Simulation summary

hydroxylated α-Al$_2$O$_3$(0001) slab carrying 15.3 bridging OH groups per square nanometre, reaction O-H* + Ta(NtBu)(NMe2)3 → O-Ta(NtBu)(NMe2)2* + HNMe2 (first ligand exchange), 1.37 nm² supercell by RPBE//r²SCAN+rVV10 (remark: r2SCAN+rVV10 missed its lab check on barriers; a lower path may exist; includes a rearrangement after desorption) → overall barrier height including desorption, max(E$_j$ − E$_i$) over all states i and later states j 1.98 eV
otherwise H-terminated Si(110), band of the rock of CH3 bonded to Ga (mixed with the rock of CH3 bonded to Si; the highest in wavenumber of 3 such; one mode per cell) at the reacting site after the step Ga(CH3)3(g) → Ga(CH3)2* + CH3* (at two bonded surface atoms (bare Si and bare Si)), cell area 1.3 nm² by rev-vdW-DF2 (remark: not checked against measurements; the product may have lower forms) → IR intensity per cell from the dynamic dipole normal to the surface 15 km/mol
Si$_3$H$_8$* → SiH$_3$SiHSiH$_3$* + H* on TaSi$_2$(10-12), Si-terminated, 7.9 CH$_3$ nm⁻² precoverage, surface cell area 1.53 nm² by harmonic transition-state theory on optB88-vdW//rev-vdW-DF2 (remark: the same calculation in rev-vdW-DF2 missed its lab check on clean surfaces' barriers; the surface itself rearranges; the layer rearranges into a lower form than its reference; an adsorbed state may be short-lived; it may split as it lands; the layer has a lower arrangement that the search missed; the saddle has no imaginary mode on a rigid slab; counts from the reactant's rearranged layer; the top may be too high, as its layer is in a higher form than the reactant's; the saddle is mainly another motion than the bond's breaking; further bonds break past the saddle) → log10 of the rate constant of the forward reaction in s⁻¹ at 200 °C -10.4, log10 of the rate constant of the forward reaction in s⁻¹ at 300 °C -7.1, log10 of the rate constant of the forward reaction in s⁻¹ at 400 °C -4.7
formation of CH$_3$* and SiH$_3$* from SiH$_3$CH$_3$* on the Co/Si-terminated (100) facet of CoSi already carrying 13.7 Si adatoms per nm², surface cell area 1.17 nm² by harmonic transition-state theory on rev-vdW-DF2 (remark: this method missed its lab check on clean surfaces' barriers) → log10 of the rate constant of the forward reaction in s⁻¹ at 200 °C -6.5, log10 of the rate constant of the forward reaction in s⁻¹ at 300 °C -3.4, log10 of the rate constant of the forward reaction in s⁻¹ at 400 °C -1.2, log10(k$_{rev}$/s⁻¹) at 300 °C, per site at unit coverages -12.1, log10 of the reactive sticking probability at 300 °C -15.3
α-cristobalite SiO$_2$(101) with a single-silanol surface concentration of 4.9 × 10¹⁴ cm⁻², reaction O-AlMe2* + H2O2 → O-AlMe(OMe)* + H2O (oxidant's insertion; following O-H* + AlMe3 → O-AlMe2* + CH4; the grafted Al is bonded to one O and one OH of the surface), 1.63 nm² supercell by transition-state theory on rev-vdW-DF2//r²SCAN+rVV10 (remark: not checked against measurements; a lower path may exist) → decadic logarithm of the unimolecular rate constant (s⁻¹) for reaction of the adsorbed complex at 100 °C 8.9, decadic logarithm of the unimolecular rate constant (s⁻¹) for reaction of the adsorbed complex at 200 °C 10.1, decadic logarithm of the unimolecular rate constant (s⁻¹) for reaction of the adsorbed complex at 300 °C 10.8, decadic logarithm of the unimolecular rate constant (s⁻¹) for reaction of the adsorbed complex at 400 °C 11.4
amorphous GaZnO_x (Ga/Zn = 5/1), Ga atom (neighbours O at 1.80, 1.86 and 1.94 Å; H at 1.55 Å; nearest metal Ga at 2.84 Å; 1.55 Å from the defect) at interstitial H (charge -1; as H on metal; nearest metals Ga at 1.5 Å, Zn at 2.1 Å, Ga at 2.5 Å, Ga at 2.8 Å and Ga at 2.9 Å) by LAK on r²SCAN geometries (remark: such values missed their lab check; a learned potential made the glass; usually not the lowest form at this charge) → NQCC C_Q for Ga-71 26.2 MHz, asymmetry η$_Q$ of the quadrupole coupling tensor 0.38
bare MgO(100), ordered monolayer of the carboxylic acid C7H6O2 (R-COOH → RCOO* + H*, R = phenyl, H* on a surface anion) by r²SCAN+rVV10 on rev-vdW-DF2 geometries (remark: not checked against measurements; a small difference, which magnifies errors) → reaction energy per additional molecule as coverage goes from 3.25 to 3.79 nm⁻² (negative if favourable) -2.7 eV, reaction energy per additional molecule as coverage goes from 3.79 to 4.55 nm⁻² (negative if favourable) -1.7 eV
amorphous InGaO_x (In/Ga = 2/1), In atom (bonded to 6 O; 2.93 Å from the defect) at interstitial H (charge -1; as H on metal; nearest metals In at 1.7 Å, In at 2.7 Å, In at 2.9 Å, In at 3.3 Å and In at 3.4 Å) by HSE06 on r²SCAN geometries (remark: such values missed their lab check, which had only other elements; a learned potential made the glass; usually not the lowest form at this charge; includes a lasting rearrangement of the glass) → ¹¹⁵In quadrupolar coupling constant C_Q 133 MHz
elementary step cyclo[C(CH$_2$CH$_3$)(SiH$_2$)CHCHCHCH]* → cyclo[C(CH$_2$CH$_3$)(SiH)CHCHCHCH]* + H* on the Co/Si-terminated CoSi$_2$(110) surface by harmonic transition-state theory on RPBE//rev-vdW-DF2 (remark: no saddle was found on the path) → log10 of the rate constant of the forward reaction in s⁻¹ at 200 °C 12.0, log10 of the rate constant of the forward reaction in s⁻¹ at 300 °C 12.3, log10 of the rate constant of the forward reaction in s⁻¹ at 400 °C 12.6, log10(k$_{rev}$/s⁻¹) at 300 °C, per site at unit coverages 12.8
amorphous In$_2$O$_3$, O atom (neighbours In at 2.09 Å (which has 6 O), In at 2.09 Å (6 O), In at 2.11 Å (5 O); 3.87 Å from the defect) at an O vacancy holding one H (charge -1; as H on metal; the missing O was bonded to 3 In; nearest metals In at 1.7 Å, In at 1.9 Å, In at 2.2 Å, In at 3.3 Å and In at 3.7 Å) by DFT (r2SCAN) (remark: not checked against measurements; a learned potential made the glass; the structure isn't a minimum in HSE06; it may ionize in a larger cell; metals trap two of the electrons, and in HSE06 such forms are almost never as stable as charge +1; without the cell's charged background, about 0.2 eV higher per unit of positive charge; with the core hole its sign may differ) → initial-state O 1s core-level binding energy shift relative to the O average in the defect-free film -0.52 eV, initial-state contribution to the O 1s binding energy shift, referenced to the same atom with no defect present -0.48 eV
encounter complex in the gas-phase protolytic reaction of In(CH$_3$)$_2$F with HF yielding In(CH$_3$)F$_2$ and CH$_4$, singlet spin state by r²SCAN-D4//ωB97X-D3(BJ) (remark: not checked against measurements) → H(298 K) − ΣH(free reactants, 298 K) -79.3 kJ mol⁻¹
Ni (Fm-3m, #225), freestanding (100) thin film (t = 0.69 nm), 4-layer slab by r²SCAN on rescaled PBEsol geometries → largest atomic moment, m$_{max}$ 0.81 μB, minimum local magnetic moment (negative if antiparallel to the largest) 0.75 μB, summed site magnetic moments Σm_i per 4-atom cell 3.12 μB